{"formula": "clean Mo(110)", "case": "C atom (bonded to 3 H and C) of intact adsorbed Pt(MeCp)Me3, 0.89 nm⁻² coverage", "xc": "r²SCAN+rVV10", "remark": "partly dissociated, with a bond stretched by over 18%", "C-H bond length (min) [Å]": 1.09, "largest bond length d(C–H) [Å]": 1.11, "r(C-C) [Å]": 1.50, "height relative to the topmost heavy atom of the surface before adsorption [Å]": 2.9}
{"formula": "bare α-Al2O3 (0001) substrate", "case": "C atom (bonded to 2 H, N and C; 3.3 Å above the adsorbate-free surface's top heavy atom; one of 2 alike) of intact adsorbed Ta(NtBu)(NEt2)3, 0.73 nm⁻² coverage", "xc": "r²SCAN+rVV10", "remark": "partly dissociated, with a bond stretched by over 18%", "C-H bond length (min) [Å]": 1.09, "largest bond length d(C–H) [Å]": 1.10, "C–N bond length [Å]": 1.48, "r(C-C) [Å]": 1.53}